At the r²SCAN level, a (001)-oriented orthorhombic Mg5Pt6Al surface in Immm, orthorhombic (film thickness 6.2 Å) shows a surface energy of 1.50 J/m².